DFT results

At the PBEsol level, a substitutional As impurity at the Si site (As_Si) in Mn2WSi (P4/mmm) (on 1 of 8 sublattice sites) shows a calculated HOMO-LUMO gap of 0.000 eV.

According to HSE06, Ga2NiRhSr(100) (I-4m2) (thickness t = 4.1 Å) has a calculated band gap of 0.00 eV.

According to PBEsol, a (0001) film of Y2Mg4Ca3 (around 10 Å in thickness, indices relative to the ordered structure's axes, outermost Ca exchanged for Ba) has a near-Fermi-level density of states (DOS, window half-width ≈ 0.2 eV) of 1.232 states/eV per atom.

According to HSE06, CuYO3(100) (Pnma) (thickness t = 6.2 Å) has an average nearest-neighbour interatomic distance of 1.891 Å, a slab thickness d between the centres of the outermost atoms of 4.834 Å and a closest atom–atom distance of 1.798 Å.